{"compound": "orthorhombic Pr4O4Se3", "space_group": "No. 38", "method": "DFT-r2SCAN", "largest piezoelectric energy harvesting (PEH) figure of merit [GPa]": 16.1}
{"compound": "orthorhombic InBi3S6", "space_group": "No. 36", "method": "r2SCAN+rVV10 and r2SCAN", "largest piezoelectric energy harvesting (PEH) figure of merit [GPa]": 16.8}